* a-Ga-Zn-O (cation ratio Ga:Zn = 1:5), Zn atom (bonded to 5 O at 2.03 to 2.09 Å), no defects, quench #2: LAK on r2SCAN geometries (remark: such values missed their lab check; a learned potential made the glass; the sign means little, as η is near 1) ⁶⁷Zn C_Q 10.9 MHz
* a-Ga-Zn-O (cation ratio Ga:Zn = 1:2), Zn atom (bonded to 4 O at 1.88 to 2.01 Å), no defects, quench #1: LAK on r2SCAN geometries (remark: such values missed their lab check; a learned potential made the glass) ⁶⁷Zn C_Q -21.5 MHz